tetragonal germanium(IV) oxide, P on the O site, dopant: P, 6.25% by r²SCAN → lattice constant a 4.544 Å, lattice constant c 2.929 Å, mean distance from the doped site to its 3 nearest neighbours 2.173 Å, change in volume per atom 7.786 %
InGa5N6 (P1) by B3LYP → computed widest gap near the Fermi level 2.876 eV, computed gap between filled and empty levels 2.876 eV
YCI, neutral Y on the I site in a sheet, 24 atoms per supercell by GGA-PBE → density of states within about 0.4 eV of the Fermi level 0.387 states/eV per atom
LiZn, (111) film, about 14 Å thick, with Al for the outermost Zn by GGA-PBEsol → mean distance to the nearest neighbour 2.591 Å, height between the outermost atoms 13.01 Å, distance from a replaced site to the nearest atom of the rest of the film 2.625 Å